At the DFT-PBE level, hexagonal BaP₂ [No. 191] shows an E_form of -0.68 eV/atom.
At the DFT (LDA) level, trigonal ordered In₀.₅Al₀.₅N [No. 156] shows an E_form of -1.02 eV/atom.
At the DFT-PBE level, tetragonal Fe₂PdPt [No. 123] shows an E_form of -0.15 eV/atom.
According to DFT-PBE, W3GeSn5 [Fmm2] has an E_form of 0.40 eV/atom.
At the PET-OMat-S (machine-learned potential) level, MnVAsSb [P3m1] shows an E_form of -0.13 eV/atom.
At the PET-OMat-S (machine-learned potential) level, Hf2TiCN2 [Imm2] shows an E_form of -1.54 eV/atom.
According to SCAN, trigonal ordered W₀.₅Mo₀.₅N [No. 164] (remark: doubtful: it includes the strain energy of another functional's geometry) has an E_form of -0.36 eV/atom.
According to DFT (LDA), rhombohedral CoNiSi₃V [No. 160] (remark: doubtful: it includes the strain energy of another functional's geometry) has an E_form of -0.53 eV/atom.
At the DFT (LDA) level, Ba2TiRuO6 [P4/mmm] shows an E_form of -2.86 eV/atom.
According to PET-MAD-S 1.6+D3(BJ) (machine-learned potential), monoclinic ordered Ga₁.₅Al₀.₅BN₃ [No. 8] has an E_form of -0.50 eV/atom.
At the PET-OMat-S (machine-learned potential) level, trigonal CaGaGeH [No. 156] shows an E_form of -0.43 eV/atom.
At the DFT-PBEsol level, orthorhombic ordered Sc₀.₅In₀.₂₅Ga₀.₂₅N [No. 25] shows an E_form of -0.99 eV/atom.
According to DFT-PBEsol, rhombohedral Ge₂InV [No. 160] has an E_form of 0.25 eV/atom.
According to DFT-PBEsol, tetragonal AlLa₂O₆Ru [No. 123] has an E_form of -2.73 eV/atom.
According to DFT-r2SCAN, monoclinic MoReSe₄ [No. 8] (remark: doubtful: it includes the strain energy of another functional's geometry) has an E_form of -0.45 eV/atom.
According to PBE+D3(BJ), trigonal Se₃Te₃Ti₂V [No. 156] has an E_form of -0.77 eV/atom.
At the DFT (LDA) level, monoclinic ordered MgGe₀.₅Si₀.₅O₃ [No. 9] (remark: doubtful: it includes the strain energy of another functional's geometry) shows an E_form of -2.75 eV/atom.
At the SCAN level, orthorhombic Al₅Nb₃ [No. 47] (remark: doubtful: it includes the strain energy of another functional's geometry) shows an E_form of -0.37 eV/atom.
According to SevenNet-l3i5 (machine-learned potential), orthorhombic CoCu₃Pt₃ [No. 44] has an E_form of -0.02 eV/atom.
At the DFT-r2SCAN level, hexagonal NTc [No. 194] shows an E_form of -0.03 eV/atom.
At the PBE+U level, monoclinic Co₃Mn₂O₈Ru [No. 12] shows an E_form of -1.59 eV/atom.
At the DFT (LDA) level, SnSb2Se2Te2 [R-3m] shows an E_form of -0.12 eV/atom.
According to DFT-PBE, tetragonal Ag₂Ir₃Pt [No. 99] (remark: doubtful: it includes the strain energy of another functional's geometry) has an E_form of 0.12 eV/atom.
At the PBE+D3(BJ) level, monoclinic ordered In₀.₅Ga₀.₅Se₀.₅Te₀.₅ [No. 8] shows an E_form of -0.38 eV/atom.